Simulation summary

Calculations on C on O's site next to Lu on Hf's site in monoclinic HfO2 [P21/c] (charge 0, spin 1/2, on the O site with 3 Hf at a mean 2.08 Å, about C1 symmetry, nucleus: Lu with 6 O at 2.15 to 2.33 Å, part of the defect, 2.86 Å from the atom with the most spin) with HSE (remark: the isotropic part lacks core polarization) yield an isotropic ¹⁷⁵Lu hyperfine coupling a of -10.1 MHz and an anisotropic ¹⁷⁵Lu hyperfine constant b (A∥ = a + 2b) of -1.09 MHz.